DFT results

Calculations on SnCuO₂ in Imma with rev-vdW-DF2 yield a density of states within about 0.2 eV of the Fermi level of 0.455 states/eV per atom, a spin polarisation near the Fermi level of 12.63 % and a largest spin moment on one atom of 0.194 μB.
With PBEsol, we obtain for Ni₃Ag₂CuSn₂ in Pm (+0.5% biaxial strain parallel to (010)) a density of states within about 0.2 eV of the Fermi level of 0.484 states/eV per atom, an energy relative to the unstrained cell of 0.398 meV/atom and a mean in-plane stress, positive in tension of 0.949 GPa.
Calculations on WMo in Cmmm with PW91 yield a density of states within about 0.2 eV of the Fermi level of 0.539 states/eV per atom and a mean Fermi velocity of 7.604 10⁵ m/s.
Calculations on Co₃NiSi₄ in R3 (in the Co₃PtSi₄ lattice) with r2SCAN yield a density of states within about 0.2 eV of the Fermi level of 0.405 states/eV per atom.
Calculations on NbAg in P4/mmm (+3% biaxial strain parallel to (001)) with optB88-vdW yield a density of states within about 0.2 eV of the Fermi level of 0.984 states/eV per atom and a mean Fermi velocity of 5.168 10⁵ m/s.
With MS2, we obtain for CsCl-type RuAl a density of states within about 0.2 eV of the Fermi level of 0.800 states/eV per atom and a mean Fermi velocity of 5.522 10⁵ m/s.
Calculations on CsCl-type MnPd with PBE (remark: not the ground state) yield a density of states within about 0.2 eV of the Fermi level of 0.562 states/eV per atom, a spin polarisation near the Fermi level of -51.47 % and a largest spin moment on one atom of 3.845 μB. In the lab, MnPd (CuAuI type, P4/mmm) shows an ordered moment of 4.4 μB (for Mn, 298 K, neutron diffraction).
Calculations on TiReGe in P-62m (uniaxially strained by +1% along [11-20]) with r2SCAN (remark: doubtful: the k-mesh, or the interpolation on it, may be too coarse) yield a density of states within about 0.2 eV of the Fermi level of 0.213 states/eV per atom.
With r2SCAN, we obtain for AuTlTe₂ in I-4m2 a density of states within about 0.2 eV of the Fermi level of 0.575 states/eV per atom and a mean Fermi velocity of 5.652 10⁵ m/s.
Calculations on delta-Al₃Ni₂ in P-3m1 with PBEsol yield a density of states within about 0.2 eV of the Fermi level of 0.266 states/eV per atom, a Drude plasma energy (mean over directions) of 5.435 eV, a Drude plasma energy (in the basal plane) of 5.814 eV, a Drude plasma energy (along c) of 4.584 eV, a resistivity times mean free path, ρλ (mean over directions) of 13.15 10⁻¹⁶ Ω m² and a resistivity times mean free path, ρλ (in the basal plane) of 11.53 10⁻¹⁶ Ω m².
Calculations on beta-MoB with r2SCAN yield a density of states within about 0.2 eV of the Fermi level of 0.425 states/eV per atom, a mean Fermi velocity of 6.097 10⁵ m/s and a melting point of 2686 K. As measured, MoB (Cmcm) has a melting point of 2600 °C (β, orthorhombic).
With r2SCAN, we obtain for cubic CaAuBi a density of states within about 0.2 eV of the Fermi level of 0.100 states/eV per atom.
With PBE, we obtain for VTaC₂ in R-3m ((0001)-plane biaxial strain: +1%, cell clamped out of plane) a density of states within about 0.2 eV of the Fermi level of 0.438 states/eV per atom, a mean Fermi velocity of 4.676 10⁵ m/s, an energy relative to the unstrained cell of 4.524 meV/atom and a mean in-plane stress, positive in tension of 7.166 GPa.
Calculations on Zr2AlC MAX phase in P63/mmc with LAK yield a density of states within about 0.2 eV of the Fermi level of 0.286 states/eV per atom.
Calculations on rutile VO2 in P42/mnm with PBE yield a density of states within about 0.2 eV of the Fermi level of 0.461 states/eV per atom, a spin polarisation near the Fermi level of 97.66 % and a largest spin moment on one atom of 1.181 μB.
Calculations on RuNiCuAl in P4mm (uniaxial [001] strain of +2%, laterally clamped) with RPBE yield a density of states within about 0.2 eV of the Fermi level of 1.088 states/eV per atom, a mean Fermi velocity of 2.461 10⁵ m/s, an energy relative to the unstrained cell of 3.338 meV/atom and a uniaxial stress, positive in tension of 3.897 GPa.